SiC (carborundum) [P-6m2], +1.2% equibiaxial strain in (0001) | rev-vdW-DF2 (remark: doubtful) | harmonic mean of the directional hole effective masses 0.721 m_0; vs experimental value: unstrained SiC (α, P63mc): hole mass = 1 m_e (weighted average)